r2SCAN gives Pt7Ag5 (No. 25) a ρλ figure of merit along the worst transport axis of 19.7 ×10⁻¹⁶ Ω m².
r²SCAN+rVV10 predicts that BaAg3S3 (P63/m) has a ρλ figure of merit along the worst transport axis of 121 ×10⁻¹⁶ Ω m².
r2SCAN predicts that ScNb5C6 (No. 12) has a ρλ figure of merit along the worst transport axis of 14.1 ×10⁻¹⁶ Ω m².
r²SCAN+rVV10 gives BiSn5Se7 (No. 63) a ρλ figure of merit along the worst transport axis of 60.7 ×10⁻¹⁶ Ω m².
r2SCAN predicts that Zr3Au5 (No. 123) has a ρλ figure of merit along the worst transport axis of 40.0 ×10⁻¹⁶ Ω m² and a spin polarization of the current of -2 %.
r2SCAN gives HfZr4Ag (No. 123) a ρλ figure of merit along the worst transport axis of 27.8 ×10⁻¹⁶ Ω m².
r2SCAN gives V2W6Mo (No. 164) a ρλ figure of merit along the worst transport axis of 10.5 ×10⁻¹⁶ Ω m².
r2SCAN predicts that SrRuIrAs2 (I-4m2) has a ρλ figure of merit along the worst transport axis of 32.5 ×10⁻¹⁶ Ω m².
r2SCAN gives Y5Pd4Ag (No. 123) a ρλ figure of merit along the worst transport axis of 11.4 ×10⁻¹⁶ Ω m².
r2SCAN predicts that BaCa4Ge3 (No. 123) has a ρλ figure of merit along the worst transport axis of 173 ×10⁻¹⁶ Ω m².
r2SCAN predicts that Sc3Sn5 (No. 70) has a ρλ figure of merit along the worst transport axis of 32.1 ×10⁻¹⁶ Ω m².
r2SCAN gives MgPt5Bi (No. 123) a ρλ figure of merit along the worst transport axis of 19.0 ×10⁻¹⁶ Ω m².
r2SCAN predicts that LaAgSi2 (No. 63) has a ρλ figure of merit along the worst transport axis of 27.4 ×10⁻¹⁶ Ω m².
r2SCAN gives Sr2Au4Sn3Ge (No. 115) a ρλ figure of merit along the worst transport axis of 30.7 ×10⁻¹⁶ Ω m².
r²SCAN+rVV10 predicts that Y3InO (Ama2) has a ρλ figure of merit along the worst transport axis of 113 ×10⁻¹⁶ Ω m².
r2SCAN predicts that LaRhPtP (No. 129) has a ρλ figure of merit along the worst transport axis of 24.0 ×10⁻¹⁶ Ω m².
r2SCAN predicts that YNi2Si (No. 194) has a ρλ figure of merit along the worst transport axis of 16.7 ×10⁻¹⁶ Ω m².
r2SCAN predicts that CaLaIn (No. 156) has a ρλ figure of merit along the worst transport axis of 281 ×10⁻¹⁶ Ω m².
r2SCAN predicts that Sr2CaPd4Sn3 (No. 115) has a ρλ figure of merit along the worst transport axis of 34.8 ×10⁻¹⁶ Ω m².
r2SCAN predicts that AgAu2Zn3 (Cmmm) has a ρλ figure of merit along the worst transport axis of 11.7 ×10⁻¹⁶ Ω m².
r2SCAN gives FePt2Cu (No. 123) a ρλ figure of merit along the worst transport axis of 29.7 ×10⁻¹⁶ Ω m².
r2SCAN predicts that Y2MgRh5Si2 (No. 127) has a ρλ figure of merit along the worst transport axis of 76.9 ×10⁻¹⁶ Ω m².
r2SCAN gives CaMg2Cu2Si2 (R-3m) a ρλ figure of merit along the worst transport axis of 34.2 ×10⁻¹⁶ Ω m².
r2SCAN predicts that Y4P2SeS (No. 10) has a ρλ figure of merit along the worst transport axis of 22.3 ×10⁻¹⁶ Ω m².
r2SCAN predicts that IrZn5 (Cmmm) has a ρλ figure of merit along the worst transport axis of 12.5 ×10⁻¹⁶ Ω m².
r2SCAN gives Ni3Cu (No. 12) a ρλ figure of merit along the worst transport axis of 8.99 ×10⁻¹⁶ Ω m² and a spin polarization of the current of 50 %.
r2SCAN gives V2Fe2Co2GaAl (No. 115) a ρλ figure of merit along the worst transport axis of 21.8 ×10⁻¹⁶ Ω m².
r2SCAN gives Fe19GaN5 (No. 83) a ρλ figure of merit along the worst transport axis of 26.0 ×10⁻¹⁶ Ω m² and a spin polarization of the current of 26 %.
r2SCAN gives Nb2Rh3Pt (No. 65) a ρλ figure of merit along the worst transport axis of 14.5 ×10⁻¹⁶ Ω m².
r2SCAN predicts that YPd12Bi3 (No. 123) has a ρλ figure of merit along the worst transport axis of 69.2 ×10⁻¹⁶ Ω m².
r2SCAN gives CaMg3Zn8 (No. 160) a ρλ figure of merit along the worst transport axis of 15.8 ×10⁻¹⁶ Ω m².
r2SCAN predicts that HfZrRhCu (No. 38) has a ρλ figure of merit along the worst transport axis of 17.6 ×10⁻¹⁶ Ω m².